DFT results

ScPdIn2 in Cmcm, (001)-oriented surface, 3.6 Å film by HSE06 -> calculated E_gap 0.00 eV
Pd (palladium), (111)-oriented surface, 8.9 Å film by PBEsol -> calculated E_gap 0.00 eV; vs experiment: bulk Pd (Fm-3m): band gap = 0 eV (a metal, no gap)
Sc6NiGa2 in P-62m, neutral Sc vacancy (13-fold site), 27-atom cell by HSE06 -> N(E) within ~0.4 eV of E_F 0.626 states/eV per atom, spin polarization near the Fermi level 27.36 %, maximum spin magnetic moment on a single atom 0.363 Bohr magnetons
Cu3NiTe4 in P-43m by PBEsol -> calculated E_gap 0.00 eV